| formula | system | theory | remark | n-type SBH (polarization away from the interface) [eV] | electron barrier height for polarization directed toward the interface [eV] | Φ_p (P pointing away from the interface) [eV] | p-type SBH (polarization into the interface) [eV] |
|---|---|---|---|---|---|---|---|
| polar o-phase (Pca21) Hf₀.₅Zr₀.₅O₂ (111) layer between two grounded Pt (111) contacts | 6 cation planes thick, ordered alloy, fcc Pt strained to fit the film, abrupt single-domain model, polarization counted from cubic fluorite, with 1/2 O removed and 1/2 N added for each outermost cation at its top interface, polarized away from the top interface | r2SCAN+rVV10 | the same calculation in HSE06 missed its lab check | 2.06 | 2.31 | 2.54 | 2.29 |